Computed values

When the reaction O-H* + Si2H6 → O-SiH3* + SiH4 on model SiOCH: methylated a-SiO2, 2.8 Si-CH3 nm⁻², 1.4 OH nm⁻² (1.45 nm² slab cell, gas phase at 10 Pa) is calculated with transition-state theory on ωB97M-V//r²SCAN+rVV10 (remark: r2SCAN+rVV10 missed its lab check on sticking probabilities; one patch of a glass that a learned potential made; the slab may have a lower form; with estimated vibrations), the log10(net TOF / s⁻¹) at 150 °C, without competing reactions is -16.7, the log10(net TOF / s⁻¹) at 250 °C, without competing reactions is -13.4, the log10(net TOF / s⁻¹) at 350 °C, without competing reactions is -11.1 and the log10(net TOF / s⁻¹) at 450 °C, without competing reactions is -9.5.
We ran DFT (r2SCAN) on an O atom (bonded to 1 Ga and 2 Zn; 3.50 Å from the defect) at interstitial H (charge +1; as a hydroxyl; nearest metals Ga at 2.5 Å, Zn at 2.5 Å, Zn at 2.7 Å, Ga at 2.8 Å and Ga at 3.0 Å) in amorphous InGaZnO4 (remark: not checked against measurements; a learned potential made the glass; includes a lasting rearrangement of the glass; without the cell's charged background, about 0.2 eV higher per unit of positive charge; with the core hole its sign may differ) and found that its initial-state O 1s core-level shift (CLS) from the mean O binding energy in the defect-free film is -0.64 eV and its ΔEB(O 1s, initial state) with respect to the same site in the defect-free cell is -0.10 eV.